Simulation summary

[PBEsol] a-SiO2 (4.1 OH/nm²), band of the bend of OH bonded to Si (mixed with the motion of the slab's own bonds; the lower in wavenumber of 2 such; one mode per cell) at the reacting site before the step O-H* + Si2Cl6 → O-Si(SiCl3)Cl2* + HCl (SiCl3 = trichlorosilyl), 1.5 nm² cell (remark: not checked against measurements; one small patch, and a learned potential made the glass; less sure, as it couples to atoms that were held; rough, from few k-points): IR intensity per cell summed over both in-plane directions = 380 km/mol